DFT results

* unsupported (101) nanosheet comprising 8 cationic layers of orthorhombic Pca21-ZrO2, biaxially strained by -1.5%, positive and negative faces capped with OH⁻ and H⁺ respectively, 1 of each per 36 Å² cell, polar axis [001]: r²SCAN+rVV10 (remark: not checked against measurements) surface energy (mean of both faces, relative to the equally strained crystal and free H2O at 0 K) 1.35 J/m², energy relative to the bulk monoclinic (P21/c) phase without strain and free H2O at 0 K 431.8 meV per cation, energy of the equally strained crystal that it was cut from relative to the bulk monoclinic (P21/c) phase without strain 53.3 meV per cation
* unsupported (101) nanosheet comprising 5 cationic layers of t-Hf0.5Zr0.5O2 (P42/nmc), layered order with alternate Hf and Zr planes, 3.6 × 3.6 × 5.2 Å reference cell for indices, 2×1 in-plane repeat, no surface passivation: r²SCAN on r²SCAN+rVV10 geometries (remark: not checked against measurements) surface energy (mean of both faces) 1.27 J/m², energy relative to the bulk monoclinic (P21/c) phase 473.0 meV per cation, energy of the crystal that it was cut from relative to the bulk monoclinic (P21/c) phase 114.1 meV per cation, magnitude of the difference between its faces' vacuum levels 0.03 eV
* unsupported (001) nanosheet comprising 4 cationic layers of t-HfO2 (P42/nmc), Miller indices referred to a 3.6 × 3.6 × 5.2 Å cell, clean surface: r²SCAN+rVV10 (remark: not checked against measurements; it may have no barrier to the lower form; only metastable) surface energy (mean of both faces) 1.75 J/m², energy relative to the bulk monoclinic (P21/c) phase 823.0 meV per cation, energy above the lowest structure found for this film 32 meV per cation, magnitude of the difference between its faces' vacuum levels 0.00 eV